First-principles data

Within r2SCAN meta-GGA, orthorhombic C4 O1 Ti5(001) (Immm) (thickness t = 15.2 Å) is found to have a mean distance to the nearest neighbour of 2.077 Å, a distance between the film's outermost nuclei of 13.65 Å and a shortest distance between two atoms of 1.996 Å. orthorhombic Fe1 Ga4 Ir1 Y2(010) (Amm2) (thickness t = 8.4 Å) was studied in r2SCAN meta-GGA (remark: not the ground state), where its mean distance to the nearest neighbour equals 2.643 Å, its distance between the film's outermost nuclei equals 6.506 Å and its shortest distance between two atoms equals 2.531 Å. orthorhombic Mo1 Ta1 W1(100) (Fmm2) (thickness t = 6.4 Å) was studied in r2SCAN meta-GGA, where its mean distance to the nearest neighbour equals 2.593 Å, its distance between the film's outermost nuclei equals 4.792 Å and its shortest distance between two atoms equals 2.555 Å. The (11-20) surface of Na2Ta2SeS3 (P3m1) (5.1 Å film) was studied in GGA-PBEsol, where its mean distance to the nearest neighbour equals 2.521 Å, its distance between the film's outermost nuclei equals 4.078 Å and its shortest distance between two atoms equals 2.331 Å. Within r2SCAN meta-GGA, tetragonal As2 Ba1 Cu1 Mg1(100) (I-4m2) (thickness t = 4.2 Å) is found to have a mean distance to the nearest neighbour of 2.597 Å, a distance between the film's outermost nuclei of 5.081 Å and a shortest distance between two atoms of 2.367 Å. Within r2SCAN meta-GGA, hexagonal As2 Rh1 Sc6(10-10) (P-62m) (thickness t = 19.0 Å) is found to have a mean distance to the nearest neighbour of 2.747 Å, a distance between the film's outermost nuclei of 17.52 Å and a shortest distance between two atoms of 2.570 Å. Within r2SCAN meta-GGA, the (001) surface of Mn2Fe5 (P-1) (12.3 Å film) is found to have a mean distance to the nearest neighbour of 2.471 Å, a distance between the film's outermost nuclei of 12.57 Å and a shortest distance between two atoms of 2.407 Å. Within r2SCAN meta-GGA, trigonal Bi2 Ni1 Pt1(10-10) (P-3m1) (thickness t = 11.1 Å) is found to have a mean distance to the nearest neighbour of 2.683 Å, a distance between the film's outermost nuclei of 9.564 Å and a shortest distance between two atoms of 2.639 Å.